First-principles data

compound, symmetry, system, method, remark, result
ScInAl2O6, "R3, No. 146", -, PBEsol, -, formation energy per atom -2.9 eV per atom
MgZn2O3 (0 1 0) surface, "Imm2, No. 44", film thickness 9.8 Å, RPBE+U, doubtful: it includes the strain energy of another functional's geometry, γ_surf 0.8 J m-2
MnPS3, C2/m, "sheet, 2 layers", rev-vdW-DF2, not the ground state, mean nearest-neighbour distance 2.155 Å; z_max − z_min of the atomic positions 9.674 Å; mean interlayer distance 6.432 Å
Si2CGe (11-20) surface, "R3m, No. 160", film thickness 5.3 Å, PBE, -, computed VBM–CBM gap 0.0 eV
HfRh3 (1 1 1) surface, "Pm-3m, No. 221", film thickness 9.1 Å, optB88-vdW, -, E_vac − E_F 4.9 eV
NbWS3Te, "P3m1, No. 156", "P(S) (site 1 of 3), 1 in every 12 substituted", SevenNet-l3i5 (machine-learned potential), doubtful: it includes the strain energy of another functional's geometry, substitutional energy 1.2 eV
Tl5InI6, -, atomically thin sheet, HSE06, doubtful, electron affinity (EA) 2.3 eV
LiNbS3 (11-20) surface, "R3c, No. 161", film thickness 6.3 Å, PBE, -, γ_surf 0.2 J m-2
ullmannite-type NiSbSe, -, "Ni(Se)×, supercell size: 24 atoms", PBEsol, -, D(E) averaged from about 0.4 eV below to about 0.4 eV above E_F 0.534 states/eV per atom
BiSbTe3, "R3m, No. 160", "atomically thin sheet, 1L", PBEsol+D3(BJ), -, electron affinity (EA) 4.4 eV
AlBAs2 (11-20) surface, "R3m, No. 160", film thickness 12.8 Å, LDA, doubtful: the gap is so narrow that the bands may be crossed or inverted, computed smallest direct gap 0.726 eV
Bi2Ge2O7, Fd-3m, -, PBE, -, ρ 8.231 g/cm^3; mean nearest-neighbour distance 2.037 Å; lattice parameter a 10.29 Å; mean Ge–neighbor distance (6 nearest neighbors) 1.965 Å